Computed values

BaCaIn2Sn2 (P-3m1) | r²SCAN | unscreened plasma energy of free electrons: 3.27 eV | least unscreened plasma energy over polarisations: 3.13 eV | lowest plasmon: 10.98 eV | sunlight absorbed by an opaque piece: 54 % | daylight through a 10 nm film: 27 % | width of hyperbolic range: 0.00 eV
Ba2PdAg2 (C2/m, #12) | r²SCAN | unscreened plasma energy of free electrons: 2.94 eV | least unscreened plasma energy over polarisations: 2.48 eV | lowest plasmon: 7.23 eV | plasmonic quality −ε1/ε2 at 633 nm: 0.12 | sunlight absorbed by an opaque piece: 50 % | daylight through a 10 nm film: 43 %
Y4Ag3Au (P4/mmm, #123) | r²SCAN | unscreened plasma energy of free electrons: 4.92 eV | least unscreened plasma energy over polarisations: 4.70 eV | lowest plasmon: 11.52 eV | plasmonic quality −ε1/ε2 at 633 nm: 0.66 | sunlight absorbed by an opaque piece: 38 % | daylight through a 10 nm film: 55 %
Tb2Al3Ge4 (Cmce, #64) | r²SCAN | unscreened plasma energy of free electrons: 3.67 eV | least unscreened plasma energy over polarisations: 1.90 eV | lowest plasmon: 15.95 eV | sunlight absorbed by an opaque piece: 37 % | daylight through a 10 nm film: 12 % | width of hyperbolic range: 0.00 eV
SrY2Ag2Al7 (R-3m) | r²SCAN | unscreened plasma energy of free electrons: 3.94 eV | least unscreened plasma energy over polarisations: 3.41 eV | lowest plasmon: 13.59 eV | sunlight absorbed by an opaque piece: 41 % | daylight through a 10 nm film: 18 % | width of hyperbolic range: 0.00 eV
MgGa2Al2 (I4/mmm, #139) | r²SCAN | unscreened plasma energy of free electrons: 6.49 eV | least unscreened plasma energy over polarisations: 4.93 eV | lowest plasmon: 14.14 eV | sunlight absorbed by an opaque piece: 35 % | daylight through a 10 nm film: 5 % | width of hyperbolic range: 0.00 eV
RuZn2 (I41/amd, #141) | r²SCAN | unscreened plasma energy of free electrons: 3.44 eV | least unscreened plasma energy over polarisations: 2.02 eV | lowest plasmon: 15.67 eV | sunlight absorbed by an opaque piece: 48 % | daylight through a 10 nm film: 27 % | width of hyperbolic range: 0.00 eV
InTe2 (Cmcm, #63) | r²SCAN+rVV10 | unscreened plasma energy of free electrons: 3.30 eV | least unscreened plasma energy over polarisations: 1.46 eV | lowest plasmon: 14.78 eV | sunlight absorbed by an opaque piece: 51 % | daylight through a 10 nm film: 21 % | width of hyperbolic range: 0.26 eV
LaZnAl (Pnma, #62) | r²SCAN | unscreened plasma energy of free electrons: 2.21 eV | least unscreened plasma energy over polarisations: 2.12 eV | lowest plasmon: 12.57 eV | sunlight absorbed by an opaque piece: 41 % | daylight through a 10 nm film: 18 % | width of hyperbolic range: 0.00 eV
UN (R-3m) | r²SCAN | unscreened plasma energy of free electrons: 3.57 eV | least unscreened plasma energy over polarisations: 3.14 eV | lowest plasmon: 16.40 eV | sunlight absorbed by an opaque piece: 50 % | daylight through a 10 nm film: 26 % | width of hyperbolic range: 0.00 eV
Sr2AgAl4Ge3 (P-4m2, #115) | r²SCAN | unscreened plasma energy of free electrons: 4.08 eV | least unscreened plasma energy over polarisations: 1.34 eV | lowest plasmon: 13.35 eV | sunlight absorbed by an opaque piece: 40 % | daylight through a 10 nm film: 23 % | width of hyperbolic range: 0.66 eV
Ti8C4O3N (R-3m, #166) | r²SCAN | unscreened plasma energy of free electrons: 4.74 eV | least unscreened plasma energy over polarisations: 3.68 eV | lowest plasmon: 11.79 eV | plasmonic quality −ε1/ε2 at 633 nm: 0.46 | sunlight absorbed by an opaque piece: 42 % | daylight through a 10 nm film: 50 %
Co2FeSi (P4/mmm, #123) | r²SCAN | unscreened plasma energy of free electrons: 5.24 eV | least unscreened plasma energy over polarisations: 5.19 eV | lowest plasmon: 19.66 eV | sunlight absorbed by an opaque piece: 46 % | daylight through a 10 nm film: 17 % | width of hyperbolic range: 0.00 eV
Sc3SbPO (P21/m, #11) | r²SCAN | unscreened plasma energy of free electrons: 2.20 eV | least unscreened plasma energy over polarisations: 1.64 eV | lowest plasmon: 15.56 eV | sunlight absorbed by an opaque piece: 64 % | daylight through a 10 nm film: 40 % | width of hyperbolic range: 0.00 eV
Zn5GaAl6 (C2/m, #12) | r²SCAN | unscreened plasma energy of free electrons: 10.41 eV | least unscreened plasma energy over polarisations: 10.26 eV | lowest plasmon: 14.81 eV | plasmonic quality −ε1/ε2 at 633 nm: 0.79 | sunlight absorbed by an opaque piece: 13 % | daylight through a 10 nm film: 7 %
NbW6Mo5 (Immm, #71) | r²SCAN | unscreened plasma energy of free electrons: 6.43 eV | least unscreened plasma energy over polarisations: 6.12 eV | lowest plasmon: 12.42 eV | sunlight absorbed by an opaque piece: 36 % | daylight through a 10 nm film: 17 % | width of hyperbolic range: 0.00 eV